formula & case & theory & remark & result \\
\hline
InN (P63mc) with Se on 1.39% of the N sites (4.5×10²⁰ cm⁻³) & periodic array of neutral dopants, at the undoped r2SCAN lattice, no spin-orbit coupling & r²SCAN & the same calculation in HSE06 missed its lab check & c-axis electron conductivity mass of the pristine host under equivalent rigid-band n-type doping 0.314 m0; rigid-band optical mass m*_opt perpendicular to c of the undoped crystal at matched electron density 0.344 m0 \\
InAlP2:Mg (P-4m2, [Mg] = 3.4×10²⁰ cm⁻³, 3.12% of In sites) & neutral dopants arranged periodically in an ordered alloy, fixed undoped r2SCAN cell, without spin-orbit interaction & LAK on r²SCAN geometries & the same calculation in HSE06 missed its lab check & optical mass for E ∥ c in the rigid-band model of the undoped crystal at matched hole density 0.749 m0; optical mass for E ⊥ c in the rigid-band model of the undoped crystal at matched hole density 0.591 m0 \\
InGaZnO4:V (R3m, 11.1% substitution on the Zn site, [V] = 1.4×10²¹ cm⁻³) & layered Ga/Zn ordering, periodically repeated neutral impurities, r2SCAN lattice of the pure host crystal, spin-orbit coupling not included & LAK on r²SCAN geometries & the same calculation in HSE06 missed its lab check & c-axis electron conductivity mass of the pristine host under equivalent rigid-band n-type doping 0.518 m0; rigid-band optical mass m*_opt perpendicular to c of the undoped crystal at matched electron density 0.444 m0 \\
2H-MoTe2 (space group P63/mmc) with Sb replacing 2.08% of the Te atoms (5.4×10²⁰ cm⁻³) & bulk layered host at its undoped r2SCAN+rVV10 lattice constants, regularly spaced neutral dopants, without spin-orbit effects & r²SCAN on r²SCAN+rVV10 geometries & the same calculation in HSE06 missed its lab check & optical mass for E ∥ c in the rigid-band model of the undoped crystal at matched hole density 2.08 m0; optical mass for E ⊥ c in the rigid-band model of the undoped crystal at matched hole density 1.04 m0 \\
Zn2SnO4 (P4122) with F on 6.25% of the O sites (3.1×10²¹ cm⁻³) & periodic array of neutral dopants, site beside 3 Zn and 1 Sn, at the undoped r2SCAN lattice, site symmetry 1, no spin-orbit coupling & r²SCAN & the same calculation in HSE06 missed its lab check; another form is close in energy, and other methods may prefer it & c-axis electron conductivity mass of the pristine host under equivalent rigid-band n-type doping 0.580 m0; rigid-band optical mass m*_opt perpendicular to c of the undoped crystal at matched electron density 0.596 m0 \\
2H-WSe2 (space group P63/mmc) with Sb replacing 1% of the Se atoms (3.2×10²⁰ cm⁻³) & bulk layered host at its undoped r2SCAN+rVV10 lattice constants, regularly spaced neutral dopants, without spin-orbit effects & r²SCAN on r²SCAN+rVV10 geometries & the same calculation in HSE06 missed its lab check & optical mass for E ∥ c in the rigid-band model of the undoped crystal at matched hole density 0.962 m0; optical mass for E ⊥ c in the rigid-band model of the undoped crystal at matched hole density 0.810 m0 \\
2H-WS2 (P63/mmc) with Cl on 2.08% of the S sites (7.7×10²⁰ cm⁻³) & bulk layered crystal, periodic array of neutral dopants, at the undoped r2SCAN+rVV10 lattice, site symmetry 3m, no spin-orbit coupling & r²SCAN on r²SCAN+rVV10 geometries & the same calculation in HSE06 missed its lab check; another form is close in energy, and other methods may prefer it & c-axis electron conductivity mass of the pristine host under equivalent rigid-band n-type doping 0.586 m0; rigid-band optical mass m*_opt perpendicular to c of the undoped crystal at matched electron density 0.642 m0 \\
InGaZnO4 (R3m) with Re on 11.1% of the In sites (1.4×10²¹ cm⁻³) & crystal with Ga and Zn in separate layers, periodic array of neutral dopants, at the undoped r2SCAN lattice, no spin-orbit coupling & HSE06 on r²SCAN geometries & this method missed its lab check & c-axis electron conductivity mass of the pristine host under equivalent rigid-band n-type doping 0.534 m0; rigid-band optical mass m*_opt perpendicular to c of the undoped crystal at matched electron density 0.424 m0 \\
Ta-doped Zn2SnO4 (P4122), 25% Ta_Sn, 3.1×10²¹ cm⁻³ & neutral dopants in a periodic supercell, undoped r2SCAN lattice parameters, without SOC & r²SCAN & the same calculation in HSE06 missed its lab check & c-axis electron conductivity mass of the pristine host under equivalent rigid-band n-type doping 0.580 m0; rigid-band optical mass m*_opt perpendicular to c of the undoped crystal at matched electron density 0.596 m0 \\
InGaZnO4 (R3m) with I on 1.56% of the O sites (7.7×10²⁰ cm⁻³) & crystal with Ga and Zn in separate layers, periodic array of neutral dopants, site beside 1 Ga and 3 Zn, at the undoped r2SCAN lattice, no spin-orbit coupling & r²SCAN & the same calculation in HSE06 missed its lab check & c-axis electron conductivity mass of the pristine host under equivalent rigid-band n-type doping 0.395 m0; rigid-band optical mass m*_opt perpendicular to c of the undoped crystal at matched electron density 0.389 m0 \\
Zn2SnO4 (P4122) with F on 3.12% of the O sites (1.5×10²¹ cm⁻³) & periodic array of neutral dopants, site beside 3 Zn and 1 Sn, at the undoped r2SCAN lattice, site symmetry 1, no spin-orbit coupling & LAK on r²SCAN geometries & the same calculation in HSE06 missed its lab check; another form is close in energy, and other methods may prefer it & c-axis electron conductivity mass of the pristine host under equivalent rigid-band n-type doping 0.460 m0; rigid-band optical mass m*_opt perpendicular to c of the undoped crystal at matched electron density 0.470 m0 \\
Zn-doped γ-InSe (space group R3m), 3.12% Zn on the In sublattice, 5.3×10²⁰ cm⁻³ & bulk layered crystal, periodic neutral dopants, site beside 3 Se and 1 In (lower half of its layer, along z), undoped r2SCAN+rVV10 lattice, site symmetry 3m, no SOC & TASK on r²SCAN+rVV10 geometries & the same calculation in HSE06 missed its lab check; another form is close in energy, and other methods may prefer it & optical mass for E ∥ c in the rigid-band model of the undoped crystal at matched hole density 0.273 m0; optical mass for E ⊥ c in the rigid-band model of the undoped crystal at matched hole density 1.32 m0 \\
GaAlAs2 in the P-4m2 structure with 12.5% Mg occupancy of the Ga sublattice (1.4×10²¹ cm⁻³) & neutral dopants arranged periodically in an ordered alloy, fixed undoped r2SCAN cell, without spin-orbit interaction & LAK on r²SCAN geometries & the same calculation in HSE06 missed its lab check & optical mass for E ∥ c in the rigid-band model of the undoped crystal at matched hole density 0.527 m0; optical mass for E ⊥ c in the rigid-band model of the undoped crystal at matched hole density 0.525 m0 \\
InGaZnO4 (space group R3m) with 6.25% Nb substitution on the In sublattice (7.7×10²⁰ cm⁻³) & Ga–Zn layer-segregated crystal, periodically repeated neutral dopant, fixed undoped r2SCAN cell, 3m-symmetric site, no spin–orbit coupling & LAK on r²SCAN geometries & the same calculation in HSE06 missed its lab check; another form is close in energy, and other methods may prefer it & c-axis electron conductivity mass of the pristine host under equivalent rigid-band n-type doping 0.400 m0; rigid-band optical mass m*_opt perpendicular to c of the undoped crystal at matched electron density 0.391 m0 \\
InGaZnO4 (space group R3m) with 4% Sn substitution on the Zn sublattice (4.9×10²⁰ cm⁻³) & layered Ga/Zn ordering, periodically repeated neutral impurities, r2SCAN lattice of the pure host crystal, spin-orbit coupling not included & r²SCAN & the same calculation in HSE06 missed its lab check & c-axis electron conductivity mass of the pristine host under equivalent rigid-band n-type doping 0.424 m0; rigid-band optical mass m*_opt perpendicular to c of the undoped crystal at matched electron density 0.411 m0 \\